Computed values

According to DFT-PBEsol, a neutral Y vacancy in LaYPd6 (P4/mmm) (32-atom cell) has a density of states within about 0.4 eV of the Fermi level of 0.713 states/eV per atom.